Al-substituting Si at the [001] symmetric tilt Σ5 (310) grain boundary in CsCl-type RhAl, replacing Al at the most open boundary site, coverage of one solute atom per 0.84 nm² by r²SCAN (remark: not checked against measurements) => segregation energy from a substitutional site in bulk RhAl (negative if bound) -0.18 eV